Calculated properties

r2SCAN with semicore states predicts that an O atom (bonded to 2 Ga and 1 Zn at 1.81 to 1.95 Å) in a-InGaZnO (In:Ga:Zn = 3:2:1) (pristine structure from quench run 7) (remark: such values missed their lab check; a learned potential made the glass) has a ¹⁷O NMR quadrupolar coupling parameter C_Q of 4.80 MHz.
HSE06 on r2SCAN+rVV10 geometries predicts that Hf dopant on the Zn sublattice at the (21-30)-plane 180° domain wall in wurtzite ZnO (IDB* structure, kink-kink separation 2.5 cells, kink-mediated wall motion using the existing kinks, defect charge state q = +2, areal density 1/(89 Å²) on the wall) (remark: not checked against measurements; uncorrected for its images' field, which can attract the wall) has a defect binding energy at the domain wall, where positive values favour binding of 0.300 eV and an absolute energy difference between the two domains of 0.001 eV.